Calculated properties

## Rh(acac)(CO)2* → Rh(acac)(CO)* + CO* step on rhodium (211) bearing 11.2 B per nm², 1.78 nm² cell, acac: acetylacetonate
r²SCAN+rVV10//rev-vdW-DF2 results
remark: the same calculation in rev-vdW-DF2 missed its lab check on clean surfaces' barriers; the surface itself rearranges; the slab's lower magnetic state isn't used; it binds differently on the clean surface
ΔΔE_TS (covered − clean, each vs. gas phase): 0.95 eV